PBEsol on r2SCAN+rVV10 geometries predicts that (Y_Hf, V_O) defect pair at the 180° domain wall parallel to (100) in the polar orthorhombic Pca2₁ phase of HfO₂ (with the tetragonal pattern reversed and the polar layers in register, charge +1, defect at (0, 0, 0) and (-0.25, -0.25, 0.25) of the non-polar parent's cell, 3-fold O site, one defect per 51 Å² of wall) (remark: not checked against measurements; uncorrected for its images' field, which can attract the wall) has an absolute difference in defect energy between the two domains of 0.000 eV. CCSD(T)//ωB97X-D3(BJ) gives the gas-phase dissociative ionization e⁻ + SbH2(iPr) → SbH(iPr)⁺ (rearranged) + H + 2 e⁻ (remark: not checked against measurements) an E_th (thermochemical, 0 K) of 10.43 eV.